Computed values

transition-state theory with Eckart tunneling on r2SCAN-D4//ωB97X-D3(BJ) predicts that the gas-phase abstraction Co(tmeda)Cl2 + CH3 → Co(tmeda)Cl + CH3Cl (tmeda: tetramethylethylenediamine) (remark: not checked against measurements) has a log₁₀ of the rate coefficient in cm³ molecule⁻¹ s⁻¹ at 100 °C in the high-pressure limit of -24.0, a log₁₀ of the rate coefficient in cm³ molecule⁻¹ s⁻¹ at 200 °C in the high-pressure limit of -21.9, a log₁₀ of the rate coefficient in cm³ molecule⁻¹ s⁻¹ at 300 °C in the high-pressure limit of -20.6 and a log₁₀ of the rate coefficient in cm³ molecule⁻¹ s⁻¹ at 400 °C in the high-pressure limit of -19.6.
transition-state theory with Eckart tunneling on PBE0-D3(BJ)//ωB97X-D3(BJ) gives the gas-phase reaction HfI4 + SiH(OSiH3)3 → Hf(Si(OSiH3)3)I3 + HI (second reactant: a molecular model of a hydride; surface modeled: silica) (remark: not checked against measurements; another of the model's groups binds in the highest saddle, which may lie too low) a log₁₀ of the rate coefficient in cm³ molecule⁻¹ s⁻¹ at 100 °C in the high-pressure limit of -39.5, a log₁₀ of the rate coefficient in cm³ molecule⁻¹ s⁻¹ at 200 °C in the high-pressure limit of -34.4, a log₁₀ of the rate coefficient in cm³ molecule⁻¹ s⁻¹ at 300 °C in the high-pressure limit of -31.0 and a log₁₀ of the rate coefficient in cm³ molecule⁻¹ s⁻¹ at 400 °C in the high-pressure limit of -28.6.
transition-state theory with Eckart tunneling on ωB97M-V//ωB97X-D3(BJ) predicts that the gas-phase ligand exchange Pt(acac)2 + BH3 → PtH(acac) + BH2OC(CH3)(CHC(CH3)(O)) (acac: acetylacetonate) (remark: not checked against measurements; the pair may be trapped as a complex) has a log₁₀ of the rate coefficient in cm³ molecule⁻¹ s⁻¹ at 100 °C in the high-pressure limit of -17.4, a log₁₀ of the rate coefficient in cm³ molecule⁻¹ s⁻¹ at 200 °C in the high-pressure limit of -16.5, a log₁₀ of the rate coefficient in cm³ molecule⁻¹ s⁻¹ at 300 °C in the high-pressure limit of -15.9 and a log₁₀ of the rate coefficient in cm³ molecule⁻¹ s⁻¹ at 400 °C in the high-pressure limit of -15.5.
transition-state theory with Eckart tunneling on ωB97M-V//ωB97X-D3(BJ) gives the gas-phase silylation reaction Al(CH3)3 + SiH4 → Al(SiH3)(CH3)2 + CH4 (remark: not checked against measurements) a log₁₀ of the rate coefficient in cm³ molecule⁻¹ s⁻¹ at 100 °C in the high-pressure limit of -31.7, a log₁₀ of the rate coefficient in cm³ molecule⁻¹ s⁻¹ at 200 °C in the high-pressure limit of -27.8, a log₁₀ of the rate coefficient in cm³ molecule⁻¹ s⁻¹ at 300 °C in the high-pressure limit of -25.1 and a log₁₀ of the rate coefficient in cm³ molecule⁻¹ s⁻¹ at 400 °C in the high-pressure limit of -23.1.
transition-state theory with Eckart tunneling on ωB97M-V//ωB97X-D3(BJ) gives the gas-phase ligand exchange TiCpCl3 + Al(CH3)3 → Ti(CH3)CpCl2 + Al(CH3)2Cl (remark: not checked against measurements; overstated, as the saddle lies below the reactants) a log₁₀ of the rate coefficient in cm³ molecule⁻¹ s⁻¹ at 100 °C in the high-pressure limit of -17.3, a log₁₀ of the rate coefficient in cm³ molecule⁻¹ s⁻¹ at 200 °C in the high-pressure limit of -17.2, a log₁₀ of the rate coefficient in cm³ molecule⁻¹ s⁻¹ at 300 °C in the high-pressure limit of -17.1 and a log₁₀ of the rate coefficient in cm³ molecule⁻¹ s⁻¹ at 400 °C in the high-pressure limit of -16.9.
transition-state theory with Eckart tunneling on PBE0-D3(BJ)//ωB97X-D3(BJ) predicts that gas-phase ligand exchange between TiBr4 and Al(CH3)3 to form Ti(CH3)Br3 and Al(CH3)2Br (remark: not checked against measurements; overstated, as the saddle lies below the reactants) has a log₁₀ of the rate coefficient in cm³ molecule⁻¹ s⁻¹ at 100 °C in the high-pressure limit of -13.9, a log₁₀ of the rate coefficient in cm³ molecule⁻¹ s⁻¹ at 200 °C in the high-pressure limit of -14.1, a log₁₀ of the rate coefficient in cm³ molecule⁻¹ s⁻¹ at 300 °C in the high-pressure limit of -14.1 and a log₁₀ of the rate coefficient in cm³ molecule⁻¹ s⁻¹ at 400 °C in the high-pressure limit of -14.1.
transition-state theory with Eckart tunneling on ωB97M-V//ωB97X-D3(BJ) predicts that the gas-phase protolysis MoF5 + HI → MoF4I + HF (remark: this method missed its lab check on rates) has a log₁₀ of the rate coefficient in cm³ molecule⁻¹ s⁻¹ at 100 °C in the high-pressure limit of -16.3, a log₁₀ of the rate coefficient in cm³ molecule⁻¹ s⁻¹ at 200 °C in the high-pressure limit of -15.7, a log₁₀ of the rate coefficient in cm³ molecule⁻¹ s⁻¹ at 300 °C in the high-pressure limit of -15.3 and a log₁₀ of the rate coefficient in cm³ molecule⁻¹ s⁻¹ at 400 °C in the high-pressure limit of -15.0.
transition-state theory with Eckart tunneling on PBE0-D3(BJ)//ωB97X-D3(BJ) gives the gas-phase reaction C6H5NH2 + Si(NH2)4 → NH3 + Si(NH2)3(NHC6H5) (second reactant: a molecular model of an amino group; surface modeled: silicon nitride) (remark: not checked against measurements) a log₁₀ of the rate coefficient in cm³ molecule⁻¹ s⁻¹ at 100 °C in the high-pressure limit of -29.4, a log₁₀ of the rate coefficient in cm³ molecule⁻¹ s⁻¹ at 200 °C in the high-pressure limit of -26.5, a log₁₀ of the rate coefficient in cm³ molecule⁻¹ s⁻¹ at 300 °C in the high-pressure limit of -24.6 and a log₁₀ of the rate coefficient in cm³ molecule⁻¹ s⁻¹ at 400 °C in the high-pressure limit of -23.2.
transition-state theory with Eckart tunneling on ωB97M-V//ωB97X-D3(BJ) predicts that the gas-phase abstraction Ru(C2H5)Cp(CO)2 + NH2 → Ru(CH3CH)Cp(CO)2 + NH3 (remark: not checked against measurements) has a log₁₀ of the rate coefficient in cm³ molecule⁻¹ s⁻¹ at 100 °C in the high-pressure limit of -14.6, a log₁₀ of the rate coefficient in cm³ molecule⁻¹ s⁻¹ at 200 °C in the high-pressure limit of -14.3, a log₁₀ of the rate coefficient in cm³ molecule⁻¹ s⁻¹ at 300 °C in the high-pressure limit of -14.1 and a log₁₀ of the rate coefficient in cm³ molecule⁻¹ s⁻¹ at 400 °C in the high-pressure limit of -14.0.
transition-state theory with Eckart tunneling on ωB97M-V//ωB97X-D3(BJ) predicts that the gas-phase ligand exchange Cu(Me-amd) + SiH3N(CH3)2 → Cu(N(CH3)2) + SiH3N(C(CH3)(NCH3))(CH3) (Me-amd: N,N'-dimethylacetamidinate) (remark: not checked against measurements; in ωB97M-V at 300 °C it's limited by the products' separation, so only an upper bound; overstated, as the saddle lies below the reactants) has a log₁₀ of the rate coefficient in cm³ molecule⁻¹ s⁻¹ at 100 °C in the high-pressure limit of -20.2, a log₁₀ of the rate coefficient in cm³ molecule⁻¹ s⁻¹ at 200 °C in the high-pressure limit of -18.0, a log₁₀ of the rate coefficient in cm³ molecule⁻¹ s⁻¹ at 300 °C in the high-pressure limit of -16.5 and a log₁₀ of the rate coefficient in cm³ molecule⁻¹ s⁻¹ at 400 °C in the high-pressure limit of -15.5.
transition-state theory with Eckart tunneling on ωB97M-V//ωB97X-D3(BJ) gives the gas-phase reaction Al(CH3CH(CH3)O)(CH3)2 + cyclo[OSiH2OSiH2OSiH2] → Al(OSiH2OSiH2OSiH2OCH(CH3)2)(CH3)2 (second reactant: a molecular model of a siloxane ring of three Si; surface modeled: silica) (remark: not checked against measurements; overstated, as the saddle lies below the reactants) a log₁₀ of the rate coefficient in cm³ molecule⁻¹ s⁻¹ at 100 °C in the high-pressure limit of -9.6, a log₁₀ of the rate coefficient in cm³ molecule⁻¹ s⁻¹ at 200 °C in the high-pressure limit of -9.5, a log₁₀ of the rate coefficient in cm³ molecule⁻¹ s⁻¹ at 300 °C in the high-pressure limit of -9.8 and a log₁₀ of the rate coefficient in cm³ molecule⁻¹ s⁻¹ at 400 °C in the high-pressure limit of -10.5.
transition-state theory with Eckart tunneling on PW6B95-D3(BJ)//ωB97X-D3(BJ) gives the oxidative addition Ru(CO)3(g) + NH3(g) → RuH(NH2)(CO)3(g) (remark: the same calculation in ωB97M-V missed its lab check on rates; overstated, as the saddle lies below the reactants; may be far slower at low pressure) a log₁₀ of the rate coefficient in cm³ molecule⁻¹ s⁻¹ at 100 °C in the high-pressure limit of -11.6, a log₁₀ of the rate coefficient in cm³ molecule⁻¹ s⁻¹ at 200 °C in the high-pressure limit of -12.1, a log₁₀ of the rate coefficient in cm³ molecule⁻¹ s⁻¹ at 300 °C in the high-pressure limit of -12.3 and a log₁₀ of the rate coefficient in cm³ molecule⁻¹ s⁻¹ at 400 °C in the high-pressure limit of -12.5.
transition-state theory with Eckart tunneling on ωB97M-V//ωB97X-D3(BJ) gives the gas-phase silylation reaction WBr5 + SiH4 → W(SiH3)Br4 + HBr (remark: not checked against measurements; a structure keeps a stray imaginary mode; strong spin-orbit coupling is left out) a log₁₀ of the rate coefficient in cm³ molecule⁻¹ s⁻¹ at 100 °C in the high-pressure limit of -26.3, a log₁₀ of the rate coefficient in cm³ molecule⁻¹ s⁻¹ at 200 °C in the high-pressure limit of -23.5, a log₁₀ of the rate coefficient in cm³ molecule⁻¹ s⁻¹ at 300 °C in the high-pressure limit of -21.6 and a log₁₀ of the rate coefficient in cm³ molecule⁻¹ s⁻¹ at 400 °C in the high-pressure limit of -20.2.
transition-state theory with Eckart tunneling on r2SCAN-D4//ωB97X-D3(BJ) predicts that the bimolecular gas-phase addition step SiH4 + MoO2Br2 → MoO(SiH3)(OH)Br2 (remark: not checked against measurements; may be far slower at low pressure) has a log₁₀ of the rate coefficient in cm³ molecule⁻¹ s⁻¹ at 100 °C in the high-pressure limit of -36.4, a log₁₀ of the rate coefficient in cm³ molecule⁻¹ s⁻¹ at 200 °C in the high-pressure limit of -31.6, a log₁₀ of the rate coefficient in cm³ molecule⁻¹ s⁻¹ at 300 °C in the high-pressure limit of -28.4 and a log₁₀ of the rate coefficient in cm³ molecule⁻¹ s⁻¹ at 400 °C in the high-pressure limit of -26.0.
transition-state theory with Eckart tunneling on PW6B95-D3(BJ)//ωB97X-D3(BJ) gives gas-phase ligand exchange between MoO2I2 and Zn(C2H5)2 to form MoO2(C2H5)I and Zn(C2H5)I (remark: not checked against measurements) a log₁₀ of the rate coefficient in cm³ molecule⁻¹ s⁻¹ at 100 °C in the high-pressure limit of -15.9, a log₁₀ of the rate coefficient in cm³ molecule⁻¹ s⁻¹ at 200 °C in the high-pressure limit of -16.0, a log₁₀ of the rate coefficient in cm³ molecule⁻¹ s⁻¹ at 300 °C in the high-pressure limit of -16.0 and a log₁₀ of the rate coefficient in cm³ molecule⁻¹ s⁻¹ at 400 °C in the high-pressure limit of -16.0.
transition-state theory with Eckart tunneling on CCSD(T)//ωB97X-D3(BJ) predicts that the oxidative addition PtCl2(CO)(g) + CH3CH2I(g) → Pt(C2H5)Cl2I(CO)(g) (remark: the same calculation in ωB97M-V missed its lab check on rates; may be far slower at low pressure; the pair may be trapped as a complex; backside and radical paths weren't searched; its basis overbinds saddles with such heavy atoms, so the barrier is probably too low) has a log₁₀ of the rate coefficient in cm³ molecule⁻¹ s⁻¹ at 100 °C in the high-pressure limit of -15.0, a log₁₀ of the rate coefficient in cm³ molecule⁻¹ s⁻¹ at 200 °C in the high-pressure limit of -15.0, a log₁₀ of the rate coefficient in cm³ molecule⁻¹ s⁻¹ at 300 °C in the high-pressure limit of -15.0 and a log₁₀ of the rate coefficient in cm³ molecule⁻¹ s⁻¹ at 400 °C in the high-pressure limit of -14.9.
transition-state theory with Eckart tunneling on CCSD(T)//ωB97X-D3(BJ) gives the protonolysis reaction BCl3(g) + CH3CH(CH3)OH(g) → BCl2OCH(CH3)2(g) + HCl(g) (remark: the same calculation in ωB97M-V missed its lab check on rates) a log₁₀ of the rate coefficient in cm³ molecule⁻¹ s⁻¹ at 100 °C in the high-pressure limit of -17.7, a log₁₀ of the rate coefficient in cm³ molecule⁻¹ s⁻¹ at 200 °C in the high-pressure limit of -17.1, a log₁₀ of the rate coefficient in cm³ molecule⁻¹ s⁻¹ at 300 °C in the high-pressure limit of -16.7 and a log₁₀ of the rate coefficient in cm³ molecule⁻¹ s⁻¹ at 400 °C in the high-pressure limit of -16.4.
transition-state theory with Eckart tunneling on CCSD(T)//ωB97X-D3(BJ) predicts that the oxidative addition RhCl3(g) + HCl(g) → RhHCl4(g) (remark: the same calculation in ωB97M-V missed its lab check on rates; a ground state's spin is unsure; needs a change of spin, so may be far slower; may be far slower at low pressure; a path in another spin may be far faster; its basis overbinds saddles with such heavy atoms, so the barrier is probably too low) has a log10(k∞/cm³ molecule⁻¹ s⁻¹) at 100 °C on the triplet surface of -26.5, a log10(k∞/cm³ molecule⁻¹ s⁻¹) at 200 °C on the triplet surface of -23.5, a log10(k∞/cm³ molecule⁻¹ s⁻¹) at 300 °C on the triplet surface of -21.5 and a log10(k∞/cm³ molecule⁻¹ s⁻¹) at 400 °C on the triplet surface of -20.0.
transition-state theory with Eckart tunneling on ωB97M-V//ωB97X-D3(BJ) predicts that gas-phase ligand exchange between VOCl3 and Al(CH3)3 to form VO(CH3)Cl2 and Al(CH3)2Cl (remark: not checked against measurements; overstated, as the saddle lies below the reactants) has a log₁₀ of the rate coefficient in cm³ molecule⁻¹ s⁻¹ at 100 °C in the high-pressure limit of -12.2, a log₁₀ of the rate coefficient in cm³ molecule⁻¹ s⁻¹ at 200 °C in the high-pressure limit of -12.9, a log₁₀ of the rate coefficient in cm³ molecule⁻¹ s⁻¹ at 300 °C in the high-pressure limit of -13.3 and a log₁₀ of the rate coefficient in cm³ molecule⁻¹ s⁻¹ at 400 °C in the high-pressure limit of -13.6.
transition-state theory with Eckart tunneling on r2SCAN-D4//ωB97X-D3(BJ) predicts that the gas-phase ligand exchange Ti(N(CH3)2)4 + Al(CH3)3 → Ti(N(CH3)2)3(CH3) + Al(N(CH3)2)(CH3)2 (remark: not checked against measurements; overstated, as the saddle lies below the reactants) has a log₁₀ of the rate coefficient in cm³ molecule⁻¹ s⁻¹ at 100 °C in the high-pressure limit of -17.6, a log₁₀ of the rate coefficient in cm³ molecule⁻¹ s⁻¹ at 200 °C in the high-pressure limit of -17.2, a log₁₀ of the rate coefficient in cm³ molecule⁻¹ s⁻¹ at 300 °C in the high-pressure limit of -16.9 and a log₁₀ of the rate coefficient in cm³ molecule⁻¹ s⁻¹ at 400 °C in the high-pressure limit of -16.6.
transition-state theory with Eckart tunneling on ωB97M-V//ωB97X-D3(BJ) predicts that the gas-phase protolysis MoBr4 + HI → MoBr3I + HBr (remark: this method missed its lab check on rates) has a log₁₀ of the rate coefficient in cm³ molecule⁻¹ s⁻¹ at 100 °C in the high-pressure limit of -21.4, a log₁₀ of the rate coefficient in cm³ molecule⁻¹ s⁻¹ at 200 °C in the high-pressure limit of -19.6, a log₁₀ of the rate coefficient in cm³ molecule⁻¹ s⁻¹ at 300 °C in the high-pressure limit of -18.4 and a log₁₀ of the rate coefficient in cm³ molecule⁻¹ s⁻¹ at 400 °C in the high-pressure limit of -17.5.
transition-state theory with Eckart tunneling on r2SCAN-D4//ωB97X-D3(BJ) gives the gas-phase reaction MoCl5 + Si(OOH)(OSiH3)3 → Mo(OOSi(OSiH3)3)Cl4 + HCl (second reactant: a molecular model of a hydroperoxide; surface modeled: silica) (remark: not checked against measurements; another of the model's groups binds in the highest saddle, which may lie too low) a log₁₀ of the rate coefficient in cm³ molecule⁻¹ s⁻¹ at 100 °C in the high-pressure limit of -16.9, a log₁₀ of the rate coefficient in cm³ molecule⁻¹ s⁻¹ at 200 °C in the high-pressure limit of -17.0, a log₁₀ of the rate coefficient in cm³ molecule⁻¹ s⁻¹ at 300 °C in the high-pressure limit of -17.0 and a log₁₀ of the rate coefficient in cm³ molecule⁻¹ s⁻¹ at 400 °C in the high-pressure limit of -17.0.
transition-state theory with Eckart tunneling on ωB97M-V//ωB97X-D3(BJ) predicts that the bimolecular gas-phase addition step HCHO + MoO2I2 → Mo(HCOO)(OH)I2 (remark: not checked against measurements; needs a change of spin, so may be far slower; may be far slower at low pressure; a path in another spin may be far faster) has a decadic logarithm of the infinite-pressure rate coefficient in cm³ s⁻¹ molecule⁻¹ for the singlet route at 100 °C of -45.0, a decadic logarithm of the infinite-pressure rate coefficient in cm³ s⁻¹ molecule⁻¹ for the singlet route at 200 °C of -39.2, a decadic logarithm of the infinite-pressure rate coefficient in cm³ s⁻¹ molecule⁻¹ for the singlet route at 300 °C of -35.2 and a decadic logarithm of the infinite-pressure rate coefficient in cm³ s⁻¹ molecule⁻¹ for the singlet route at 400 °C of -32.3.
transition-state theory with Eckart tunneling on ωB97M-V//ωB97X-D3(BJ) predicts that the gas-phase protolysis Al(CH3)3 + HCOOH → Al(HCOO)(CH3)2 + CH4 (remark: this method missed its lab check on rates; in ωB97M-V at 300 °C it's limited by collisions, so only an upper bound; overstated, as the saddle lies below the reactants) has a log₁₀ of the rate coefficient in cm³ molecule⁻¹ s⁻¹ at 100 °C in the high-pressure limit of -9.4, a log₁₀ of the rate coefficient in cm³ molecule⁻¹ s⁻¹ at 200 °C in the high-pressure limit of -9.3, a log₁₀ of the rate coefficient in cm³ molecule⁻¹ s⁻¹ at 300 °C in the high-pressure limit of -9.3 and a log₁₀ of the rate coefficient in cm³ molecule⁻¹ s⁻¹ at 400 °C in the high-pressure limit of -9.5.
transition-state theory with Eckart tunneling on PBE0-D3(BJ)//ωB97X-D3(BJ) predicts that the oxidative addition RuCl2(CO)2(g) + NH3(g) → RuH(NH2)Cl2(CO)2(g) (remark: the same calculation in ωB97M-V missed its lab check on rates; may be far slower at low pressure; the pair may be trapped as a complex) has a log₁₀ of the rate coefficient in cm³ molecule⁻¹ s⁻¹ at 100 °C in the high-pressure limit of -25.7, a log₁₀ of the rate coefficient in cm³ molecule⁻¹ s⁻¹ at 200 °C in the high-pressure limit of -23.1, a log₁₀ of the rate coefficient in cm³ molecule⁻¹ s⁻¹ at 300 °C in the high-pressure limit of -21.4 and a log₁₀ of the rate coefficient in cm³ molecule⁻¹ s⁻¹ at 400 °C in the high-pressure limit of -20.2.
transition-state theory with Eckart tunneling on PBE0-D3(BJ)//ωB97X-D3(BJ) predicts that the gas-phase silylation Ru(EtCp)(dmpd) + SiH4 → Ru(SiH3)(dmpd) + EtCpH (EtCpH: 1-ethylcyclopentadiene, dmpd: 2,4-dimethylpentadienyl) (remark: not checked against measurements; in ωB97M-V at 300 °C it's limited by the products' separation, so only an upper bound; part of the path wasn't followed, so the barrier may be higher) has a log₁₀ of the rate coefficient in cm³ molecule⁻¹ s⁻¹ at 100 °C in the high-pressure limit of -41.6, a log₁₀ of the rate coefficient in cm³ molecule⁻¹ s⁻¹ at 200 °C in the high-pressure limit of -34.0, a log₁₀ of the rate coefficient in cm³ molecule⁻¹ s⁻¹ at 300 °C in the high-pressure limit of -29.1 and a log₁₀ of the rate coefficient in cm³ molecule⁻¹ s⁻¹ at 400 °C in the high-pressure limit of -25.6.
transition-state theory with Eckart tunneling on PW6B95-D3(BJ)//ωB97X-D3(BJ) gives the gas-phase reaction HfCpCl3 + SiH3NHSiH3 → Hf(N(SiH3)2)CpCl2 + HCl (second reactant: a molecular model of an imide bridge; surface modeled: silicon nitride) (remark: not checked against measurements) a log₁₀ of the rate coefficient in cm³ molecule⁻¹ s⁻¹ at 100 °C in the high-pressure limit of -26.3, a log₁₀ of the rate coefficient in cm³ molecule⁻¹ s⁻¹ at 200 °C in the high-pressure limit of -24.3, a log₁₀ of the rate coefficient in cm³ molecule⁻¹ s⁻¹ at 300 °C in the high-pressure limit of -22.9 and a log₁₀ of the rate coefficient in cm³ molecule⁻¹ s⁻¹ at 400 °C in the high-pressure limit of -21.9.
transition-state theory with Eckart tunneling on ωB97M-V//ωB97X-D3(BJ) predicts that the abstraction reaction SiH3N(CH3)2 + CH3 → SiH3N(CH2)(CH3) + CH4 in the gas phase has a log₁₀ of the rate coefficient in cm³ molecule⁻¹ s⁻¹ at 100 °C in the high-pressure limit of -17.6, a log₁₀ of the rate coefficient in cm³ molecule⁻¹ s⁻¹ at 200 °C in the high-pressure limit of -16.7, a log₁₀ of the rate coefficient in cm³ molecule⁻¹ s⁻¹ at 300 °C in the high-pressure limit of -16.0 and a log₁₀ of the rate coefficient in cm³ molecule⁻¹ s⁻¹ at 400 °C in the high-pressure limit of -15.5.
transition-state theory with Eckart tunneling on ωB97M-V//ωB97X-D3(BJ) predicts that the gas-phase insertion TiCpCl3 + SiCl2 → Ti(SiCl3)CpCl2 (remark: this method missed its lab check on rates; overstated, as the saddle lies below the reactants; may be far slower at low pressure) has a log₁₀ of the rate coefficient in cm³ molecule⁻¹ s⁻¹ at 100 °C in the high-pressure limit of -14.8, a log₁₀ of the rate coefficient in cm³ molecule⁻¹ s⁻¹ at 200 °C in the high-pressure limit of -15.1, a log₁₀ of the rate coefficient in cm³ molecule⁻¹ s⁻¹ at 300 °C in the high-pressure limit of -15.3 and a log₁₀ of the rate coefficient in cm³ molecule⁻¹ s⁻¹ at 400 °C in the high-pressure limit of -15.4.
transition-state theory with Eckart tunneling on CCSD(T)//ωB97X-D3(BJ) predicts that the bimolecular gas-phase addition step CH3OH + WO2Cl2 → WO(CH3O)(OH)Cl2 (remark: not checked against measurements; may be far slower at low pressure; its basis overbinds saddles with such heavy atoms, so the barrier is probably too low) has a log₁₀ of the rate coefficient in cm³ molecule⁻¹ s⁻¹ at 100 °C in the high-pressure limit of -20.2, a log₁₀ of the rate coefficient in cm³ molecule⁻¹ s⁻¹ at 200 °C in the high-pressure limit of -19.1, a log₁₀ of the rate coefficient in cm³ molecule⁻¹ s⁻¹ at 300 °C in the high-pressure limit of -18.3 and a log₁₀ of the rate coefficient in cm³ molecule⁻¹ s⁻¹ at 400 °C in the high-pressure limit of -17.7.
transition-state theory with Eckart tunneling on PBE0-D3(BJ)//ωB97X-D3(BJ) predicts that the gas-phase reaction Hf(CH3O)3Cp + SiH3NHSiH3 → Hf(N(SiH3)2)(CH3O)2Cp + CH3OH (second reactant: a molecular model of an imide bridge; surface modeled: silicon nitride) (remark: not checked against measurements) has a log₁₀ of the rate coefficient in cm³ molecule⁻¹ s⁻¹ at 100 °C in the high-pressure limit of -20.4, a log₁₀ of the rate coefficient in cm³ molecule⁻¹ s⁻¹ at 200 °C in the high-pressure limit of -19.6, a log₁₀ of the rate coefficient in cm³ molecule⁻¹ s⁻¹ at 300 °C in the high-pressure limit of -19.1 and a log₁₀ of the rate coefficient in cm³ molecule⁻¹ s⁻¹ at 400 °C in the high-pressure limit of -18.7.
transition-state theory with Eckart tunneling on PW6B95-D3(BJ)//ωB97X-D3(BJ) gives the gas-phase abstraction MoO2Cl2 + CH3 → MoO2Cl + CH3Cl (remark: not checked against measurements) a log₁₀ of the rate coefficient in cm³ molecule⁻¹ s⁻¹ at 100 °C in the high-pressure limit of -19.3, a log₁₀ of the rate coefficient in cm³ molecule⁻¹ s⁻¹ at 200 °C in the high-pressure limit of -18.0, a log₁₀ of the rate coefficient in cm³ molecule⁻¹ s⁻¹ at 300 °C in the high-pressure limit of -17.1 and a log₁₀ of the rate coefficient in cm³ molecule⁻¹ s⁻¹ at 400 °C in the high-pressure limit of -16.4.